First-principles data

substrate-free HfO2 film 5 cation layers thick, cut parallel to the (111) plane of the non-polar Pbcn crystal, reference cell for hkl: 4.9 × 5.7 × 5.2 Å, O → NH substitutions per face: 2 per 48 Å² by r2SCAN+rVV10 (remark: not checked against measurements; it may have no barrier to the lower form; sensitive to the arrangement of H; only metastable) => mean bond length of NH2 bound to 2 cations (at the face with the lower vacuum level) 2.30 Å, mean Bader charge of NH2 bound to 2 cations (at the face with the lower vacuum level) -0.64 e, mean bond length of O bound to 2 cations (at the face with the lower vacuum level) 2.00 Å, mean Bader charge of O bound to 2 cations (at the face with the lower vacuum level) -1.28 e, mean bond length of O bound to 3 cations (at the face with the lower vacuum level) 2.12 Å, mean Bader charge of O bound to 3 cations (at the face with the lower vacuum level) -1.32 e